Computed values

Formula, Symmetry, System, Theory, Remark, Energy of H2O's fragments side by side in RPBE [eV]
orthorhombic NbMoB, Cmcm, (111) face, RPBE, "on (111), O next to Nb, H to B, Mo and Nb", -1.00